HSE06 hybrid DFT gives the Lu(Hf)–Ti(Hf) center in baddeleyite-type hafnium oxide (charge 0, spin 1/2, about C1 symmetry, nucleus: O with 1 Ti at 2.08 Å and 2 Hf at 2.23 to 2.27 Å, with the most spin) an isotropic ¹⁷O hyperfine coupling a of -48.9 MHz, an axial ¹⁷O hyperfine coupling b (A∥ = a + 2b) of -122 MHz, a quadrupole coupling eQVzz/h of ¹⁷O of -13.8 MHz, a field-gradient asymmetry η of 0.25, a net spin on the atom (in its Voronoi cell) of 0.826 electrons and a net s spin on the atom (in its PAW sphere) of 0.012 electrons.
PBEsol on HSE06 geometries predicts that the N(O)–H(i) center in theta-alumina (charge -1, spin 1/2, on the O site with 3 Al at a mean 1.83 Å, about Cs symmetry, nucleus: O with 3 Al at 1.79 to 1.86 Å, 2.39 Å from the atom with the most spin, mean of 2 alike) (remark: this charge is never the stable one) has an isotropic ¹⁷O hyperfine coupling a of -68.5 MHz, an axial ¹⁷O hyperfine coupling b (A∥ = a + 2b) of -3.74 MHz, a quadrupole coupling eQVzz/h of ¹⁷O of 2.83 MHz and a net spin on the atom (in its Voronoi cell) of 0.033 electrons.
PBEsol on HSE06 geometries gives the point defect W(Zr) in monoclinic zirconia (P2_1/c) (charge 0, spin 1, about C1 symmetry, nucleus: O with 1 W at 2.12 Å and 3 Zr at 2.15 to 2.26 Å, 2.12 Å from the atom with the most spin) an isotropic ¹⁷O hyperfine coupling a of 0.09 MHz, an axial ¹⁷O hyperfine coupling b (A∥ = a + 2b) of -2.80 MHz, a quadrupole coupling eQVzz/h of ¹⁷O of -2.03 MHz and a net spin on the atom (in its Voronoi cell) of 0.064 electrons.
HSE06 hybrid DFT gives the C(O)–Ti(Hf) center in ordered Hf0.5Zr0.5O2 (Pc) (polar orthorhombic phase, Hf and Zr in alternate (001) planes, charge -1, spin 1/2, on the O site with 2 Hf and 1 Zr at a mean 2.11 Å, about C1 symmetry, nucleus: O with 2 Hf at 2.04 to 2.15 Å and 1 Zr at 2.15 Å, 2.72 Å from the atom with the most spin) (remark: this charge is never the stable one) an isotropic ¹⁷O hyperfine coupling a of -17.9 MHz, an axial ¹⁷O hyperfine coupling b (A∥ = a + 2b) of -6.34 MHz, a quadrupole coupling eQVzz/h of ¹⁷O of 1.65 MHz, a field-gradient asymmetry η of 0.46, a net spin on the atom (in its Voronoi cell) of 0.041 electrons and a net s spin on the atom (in its PAW sphere) of 0.002 electrons.
r2SCAN on HSE06 geometries gives the Ga(Si)–Cu(i) center in α-quartz silica (P3_221) (charge +1, spin 1/2, about C1 symmetry, nucleus: O with 2 Si at 1.63 to 1.66 Å and 1 Cu at 2.37 Å, 2.37 Å from the atom with the most spin) (remark: in a test radical the isotropic part was over 25% off the all-electron value) an isotropic ¹⁷O hyperfine coupling a of -12.5 MHz and an axial ¹⁷O hyperfine coupling b (A∥ = a + 2b) of -4.83 MHz.